Q: What does r2SCAN+rVV10 with HSE06 band edges give for Fm-3m Au(111) on Pnma PbBr2(100), fit 4 (remark: this method failed a lab check: a barrier's change between two metals on one substrate)?
A: The n-type barrier height is 1.57 eV and the p-type barrier height is 1.94 eV.

Q: What does r2SCAN+rVV10 give for a film of Pt(110) [Fm-3m] on GaN(11-20) [P63mc], coincidence cell 2 (remark: this method failed a lab check: work of separation)?
A: The work of separation is 2.62 J/m2.

Task: estimate the r2SCAN+rVV10 result for a film of LiF(100) [Fm-3m] on RbCaF3(100) [Pm-3m].
Answer: work of separation 0.446 J/m2, shortest interatomic distance across the interface 2.06 Å and interfacial dipole 1.11 eV

Q: What does r2SCAN+U give for Zn2Cr7Se3S6 in P-31m?
A: The formation enthalpy is -0.7 eV/atom.